DFT results

RbKAuSb in Ama2, neutral K vacancy, 32-atom cell, from the pure elements by r2SCAN+D3(BJ) => formation enthalpy 1.75 eV
Ag4Cu in P4/nmm, (100) surface, 8.6 Å film by hybrid DFT (HSE06) => electron work function 4.15 eV
La3Ag4Sn2Ge2 in C2/m, In substituting for Sn, 1 in 6 by DFT (r2SCAN) => near-Fermi-level density of states (DOS, window half-width ≈ 0.4 eV) 0.316 states/eV per atom
Sn2Ag5Pd(11-20) in P3m1, 7.7 Å thick by hybrid DFT (HSE06) => electron work function 4.14 eV
CuUSb2(100) in P4/nmm, 6.4 Å thick by rMS-RPBEl => near-Fermi-level density of states (DOS, window half-width ≈ 0.2 eV) 1.142 states/eV per atom, spin polarisation of the electronic states near the Fermi level 74.11 %, maximum spin magnetic moment on a single atom 2.438 Bohr magnetons
VPd12 in Im-3, Au substituting for Pd, 1 in 24 by DFT (LDA) (remark: doubtful: it includes the strain energy of another functional's geometry) => substitution energy -0.07 eV
CrMo2WN4 in P-6m2 by r2SCAN+rVV10 => near-Fermi-level density of states (DOS, window half-width ≈ 0.4 eV) 0.513 states/eV per atom
Mo4TaSi3 in C2/c, neutral vacant Si site (Vac(Si)) (next to 8 Mo and 2 Si), relative to the pure elements, supercell of 32 atoms by optB88-vdW (remark: doubtful: it includes the strain energy of another functional's geometry) => formation enthalpy 1.78 eV
TiBaO3 in C222_1, Sr-for-Ba substitution (Sr(Ba)) (site 1 of 2), substituted fraction x = 1/6 by DFT (PBEsol) => substitution energy 0.12 eV
CrNaRb2F6(110) in Fm-3m, 8.9 Å thick by hybrid DFT (HSE06) => net spin moment 0.30 Bohr magnetons per atom
PdRaO2 in Cmcm, N-for-O substitution (N(O)), substituted fraction x = 1/16 by hybrid DFT (HSE06) => substitution energy 3.70 eV
Pb4BaTe2S3 in Imm2 by PET-OMat-S (machine-learned potential) => volume 31.8 Å³/atom
Yb2MnSe4 in Fd-3m, neutral Mn vacancy, 28-atom cell, from the pure elements by DFT (PBEsol) (remark: doubtful) => formation enthalpy 2.51 eV
ZnSc3Ca3S8 in R-3m, N-for-S substitution (N(S)) (6-fold site), substituted fraction x = 1/16 by r2SCAN+SOC (remark: doubtful: it includes the strain energy of another functional's geometry) => substitution energy 1.25 eV
Co3RuSr2Ge4 in C222, Ir-for-Co substitution (Ir(Co)) (site 2 of 3), substituted fraction x = 1/9 by DFT (PBEsol) (remark: doubtful: it relaxed to a cell whose proportions differ from the given one's by over 8%) => substitution energy -0.53 eV
Y8AsP3Te4 in R-3m by hybrid DFT (HSE06) => near-Fermi-level density of states (DOS, window half-width ≈ 0.4 eV) 0.303 states/eV per atom
Ga3PAs2 in C222, Sn-for-Ga substitution (Sn(Ga)) (next to 2 As and 2 P), x_Sn = 4.17% by DFT (LDA) => calculated max. energy gap near EF 0.544 eV, calculated electronic gap between occupied and empty levels 0.000 eV
SnCu2Tl2Se4(110) in Fmm2, 12.0 Å thick by hybrid DFT (HSE06) => electron affinity χ 4.43 eV
NbSiC2 in Pmn2_1 by DFT (PBEsol) => near-Fermi-level density of states (DOS, window half-width ≈ 0.4 eV) 0.446 states/eV per atom
MoNb10(001) in C2/m, 18.5 Å thick by DFT (PBEsol) => electron work function 3.87 eV
PtSnO4 in Cmmm by rSCAN (remark: doubtful: it includes the strain energy of another functional's geometry) => heat of formation -1.28 eV atom⁻¹
Sn5Cu3Au3Pd in Cm, neutral vacant Cu site (Vac(Cu)) (next to 1 Au, 1 Cu, 1 Pd and 5 Sn), 36-atom simulation cell by HSE12s => near-Fermi-level density of states (DOS, window half-width ≈ 0.4 eV) 0.330 states/eV per atom
Cd5S2Se3(100) in C2, 4.7 Å thick by hybrid DFT (HSE06) => mean nearest-neighbour distance 2.468 Å, slab thickness d between the centres of the outermost atoms 3.706 Å, minimum nearest-neighbour distance 2.376 Å
FeMnSi in P3m1, neutral Si antisite on the Mn site (Si(Mn)) (14-fold site), 36-atom simulation cell by DFT (PBEsol) (remark: not the ground state; doubtful: the moment doesn't fit the electron count, so bands are partly filled on this k-mesh) => calculated electronic gap between occupied and empty levels 0.000 eV